Computed values

[r2SCAN+rVV10] fcc Co(111) deposited on hexagonal BaAgSb(0001): shortest interfacial contact distance = 3.16 Å, interface dipole Δ = 3.75 eV